Computed values

Crystal & Case & Functional & Remark & Result \\
\hline
bare Co(0001) surface & reaction [C2H5O]* + HfCl4 → Cl* + [C2H5O]HfCl3 at a full inhibitor layer of ethanol (bound by EtOH → C2H5O* + ½ H2; 5.4 per nm²), less one molecule per cell,, 1.47 nm² supercell, gas pressure 10 Pa & transition-state theory on rev-vdW-DF2//r²SCAN+rVV10 & not checked against measurements; from a constrained structure, not a true saddle; the reference layer relaxed to a lower form; the top may be a constrained point on the way into the layer; with estimated vibrations & Arrhenius activation energy of the surface reaction starting from the adsorbed state at 250 °C 0.44 eV; decadic logarithm of the rate coefficient in s⁻¹ for reaction out of the adsorbed state at 250 °C 9.4; log10 of the reaction probability at 250 °C -5.3 \\
gaseous Sb(SiH3)2 & name: bis(silyl)antimony & r²SCAN-D4//ωB97X-D3(BJ) & not checked against measurements & IE_v 8.34 eV; first adiabatic ionization energy 8.13 eV; electron affinity (vertical) 1.85 eV; EA (adiabatic) 2.03 eV; negative-ion vertical detachment energy 2.16 eV \\